| crystal | space group | system | functional | remark | result |
|---|---|---|---|---|---|
| t-Se | - | substitutional manganese, 3.7% Mn substitution | rVV10 | doubtful: the moment doesn't fit the electron count, so bands are partly filled on this k-mesh | total spin magnetic moment of the cell 3.22 Bohr magnetons; largest local magnetic moment (spin contribution) 3.074 Bohr magnetons |
| ScIn3Al4N8 | C2, monoclinic | carbon atom occupying a nitrogen lattice site (site 1 of 4), 1 in every 16 substituted | DFT-PBEsol | - | total spin magnetic moment of the cell 1 Bohr magnetons; largest local magnetic moment (spin contribution) 0.345 Bohr magnetons |
| Co4B6O13 | I-43m, cubic | iron atom occupying a cobalt lattice site, 1 in every 8 substituted | DFT-PBEsol | not the ground state | total spin magnetic moment of the cell 25 Bohr magnetons; largest local magnetic moment (spin contribution) 3.441 Bohr magnetons |
| cinnabar-type HgSe | - | manganese atom occupying a mercury lattice site, 1 in every 12 substituted | SCAN+rVV10 | - | total spin magnetic moment of the cell 5.002 Bohr magnetons; largest local magnetic moment (spin contribution) 4.393 Bohr magnetons |
| scheelite-type LuVO4 | I41/a | Au substituting for V, 12.5% Au | DFT-PBEsol | doubtful: the cell's symmetry or starting geometry may have kept it from a lower structure | total spin magnetic moment of the cell 2 Bohr magnetons; largest local magnetic moment (spin contribution) 0.433 Bohr magnetons |
| chalcopyrite AgGaS2 | I-42d | Mn substituting for Ag, 1 in 8 | DFT-r2SCAN | doubtful: the moment doesn't fit the electron count, so bands are partly filled on this k-mesh | total spin magnetic moment of the cell 4.523 Bohr magnetons; largest local magnetic moment (spin contribution) 4.141 Bohr magnetons |
| K2MgC2O6 | R-3m | Al substituting for C, 1 in 8 | DFT-PBEsol | doubtful: the moment doesn't fit the electron count, so bands are partly filled on this k-mesh | total spin magnetic moment of the cell 0.556 Bohr magnetons; largest local magnetic moment (spin contribution) 0.077 Bohr magnetons |
| In2PSb | Pm, monoclinic | neutral phosphorus-site vacancy (site 1 of 3), 24 atoms per supercell | OFR2 | doubtful | total spin magnetic moment of the cell 0.137 Bohr magnetons; largest local magnetic moment (spin contribution) 0.013 Bohr magnetons |
| Ag4TeO4S | P2_13, cubic | zinc atom occupying a silver lattice site (3-fold site), 1 in every 16 substituted | DFT-PBEsol | doubtful | total spin magnetic moment of the cell 0.461 Bohr magnetons; largest local magnetic moment (spin contribution) 0.029 Bohr magnetons |
| InGa3P3Sb | P3m1, trigonal | zinc atom occupying a gallium lattice site (next to 1 P and 3 Sb), 1 in every 12 substituted | DFT-r2SCAN | doubtful: the moment doesn't fit the electron count, so bands are partly filled on this k-mesh | total spin magnetic moment of the cell 0.556 Bohr magnetons; largest local magnetic moment (spin contribution) 0.070 Bohr magnetons |
| clinopyroxene CaMnSi2O6 | - | gallium atom occupying a silicon lattice site, 1 in every 8 substituted | optPBE-vdW | not the ground state | total spin magnetic moment of the cell 19 Bohr magnetons; largest local magnetic moment (spin contribution) 4.466 Bohr magnetons |
| NaNbO3 | Pmc21 | neutral O vacancy (site 1 of 4), 40-atom cell | MS-PBEl | doubtful | total spin magnetic moment of the cell 0.222 Bohr magnetons; largest local magnetic moment (spin contribution) 0.027 Bohr magnetons |
| NaSr2TlCl6 | R3, rhombohedral | scandium atom occupying a strontium lattice site (site 2 of 2), 1 in every 8 substituted | MVS | - | total spin magnetic moment of the cell 0.992 Bohr magnetons; largest local magnetic moment (spin contribution) 0.723 Bohr magnetons |
| SrMg2N2 | P4mm, tetragonal | copper atom occupying a magnesium lattice site, 8.33% Cu substitution | PBEsol+D3(BJ) | - | total spin magnetic moment of the cell 1 Bohr magnetons; largest local magnetic moment (spin contribution) 0.217 Bohr magnetons |
| K2Li2SSe | P4mm, tetragonal | arsenic atom occupying a sulfur lattice site, 1 in every 4 substituted | AM05 | - | total spin magnetic moment of the cell 1 Bohr magnetons; largest local magnetic moment (spin contribution) 0.625 Bohr magnetons |
| beta-cristobalite SiO2 | I-42d, tetragonal | bismuth atom occupying a silicon lattice site, 12.5% Bi substitution | WC | - | total spin magnetic moment of the cell 1 Bohr magnetons; largest local magnetic moment (spin contribution) 0.143 Bohr magnetons |
| KNbO3 | P4mm | Eu substituting for K, 25% Eu | DFT-r2SCAN | doubtful | total spin magnetic moment of the cell 6.335 Bohr magnetons; largest local magnetic moment (spin contribution) 6.729 Bohr magnetons |
| CaIn2Bi2 | P6_3/mmc, hexagonal | tantalum atom occupying a calcium lattice site, 1 in every 6 substituted | DFT-PBEsol | doubtful: the moment doesn't fit the electron count, so bands are partly filled on this k-mesh | total spin magnetic moment of the cell 1.182 Bohr magnetons; largest local magnetic moment (spin contribution) 0.531 Bohr magnetons |
| TiMnTe4 | P-3m1, trigonal | niobium atom occupying a titanium lattice site, 1 in every 4 substituted | DFT (LDA) | doubtful | total spin magnetic moment of the cell 10.37 Bohr magnetons |
| MnAuO3 | P2_1/m, monoclinic | neutral oxygen-site vacancy (next to 1 Au and 2 Mn), 30 atoms per supercell | DFT-r2SCAN | not the ground state | total spin magnetic moment of the cell 24 Bohr magnetons; largest local magnetic moment (spin contribution) 3.477 Bohr magnetons |
| Pd3ZnO6 | Cmmm, orthorhombic | copper atom occupying a zinc lattice site, 1 in every 4 substituted | DFT-PBEsol | - | total spin magnetic moment of the cell 0.991 Bohr magnetons; largest local magnetic moment (spin contribution) 0.494 Bohr magnetons |
| GdSeO3Cl | Pnma, orthorhombic | nitrogen atom occupying an oxygen lattice site (2-fold site), 1 in every 12 substituted | DFT-r2SCAN | - | total spin magnetic moment of the cell 29 Bohr magnetons; largest local magnetic moment (spin contribution) 6.932 Bohr magnetons |
| TlSnCl3 | R-3, rhombohedral | gallium atom occupying a tin lattice site, 1 in every 6 substituted | r2SCAN+rVV10 | - | total spin magnetic moment of the cell 1 Bohr magnetons; largest local magnetic moment (spin contribution) 0.408 Bohr magnetons |
| Cs5HBr4 | Fmmm, orthorhombic | selenium atom occupying a bromine lattice site (site 2 of 2), 1 in every 12 substituted | WC | doubtful | total spin magnetic moment of the cell 1 Bohr magnetons |
| FrNa2SbS4 | I-42m, tetragonal | neutral sodium-site vacancy, 32 atoms per supercell | r2SCAN+D3(BJ) | - | total spin magnetic moment of the cell 1 Bohr magnetons; largest local magnetic moment (spin contribution) 0.089 Bohr magnetons |
| CaGe2O5 | Pbam | H substituting for O (site 1 of 4), 1 in 20 | DFT-PBEsol | - | total spin magnetic moment of the cell 1 Bohr magnetons; largest local magnetic moment (spin contribution) 0.125 Bohr magnetons |
| SnAu2F8 | - | mercury atom occupying a gold lattice site in a sheet, 1 in every 6 substituted | DFT-r2SCAN | - | total spin magnetic moment of the cell 1 Bohr magnetons; largest local magnetic moment (spin contribution) 0.362 Bohr magnetons |
| Y2MnNi3Ga4 | P-4m2, tetragonal | neutral gallium-site vacancy (site 2 of 3), 30 atoms per supercell | DFT-PBEsol | doubtful | total spin magnetic moment of the cell 8.133 Bohr magnetons |
| Hf3Pd4Bi2Sb2 | Fmm2, orthorhombic | vanadium atom occupying a hafnium lattice site (site 2 of 2), 1 in every 9 substituted | DFT-PBEsol | - | total spin magnetic moment of the cell 1 Bohr magnetons; largest local magnetic moment (spin contribution) 1.506 Bohr magnetons |
| BeO | P42/mnm | Pt substituting for Be, 3.12% Pt | DFT-r2SCAN | - | total spin magnetic moment of the cell 2 Bohr magnetons; largest local magnetic moment (spin contribution) 1.075 Bohr magnetons |
| Mg2CoWO6 | R3, rhombohedral | neutral lithium interstitial defect, 40 atoms per supercell | DFT-r2SCAN | - | total spin magnetic moment of the cell 11 Bohr magnetons; largest local magnetic moment (spin contribution) 2.562 Bohr magnetons |
| chalcopyrite CdSiAs2 | I-42d, tetragonal | manganese atom occupying a silicon lattice site, 25% Mn substitution | MGGAC | - | total spin magnetic moment of the cell 3.001 Bohr magnetons; largest local magnetic moment (spin contribution) 3.839 Bohr magnetons |